r²SCAN gives a Si dangling bond (backed by three N) near the interface of SiO2 on Si3N4 (distance from interface 1 into the amorphous Si3N4: 2.0 Å) (remark: one site in one model; the same calculation in HSE06 missed its lab check) a (0/-1) charge transition level above the a-Si3N4 VBM of 2.21 eV.